{"compound": "W9Se6S11 (001) surface", "space_group": "#12", "system": "slab: large", "method": "the study of adsorption in HSE06 (starting from r²SCAN+rVV10's structures)", "adsorption energy of CO by HSE06 [eV]": -0.60}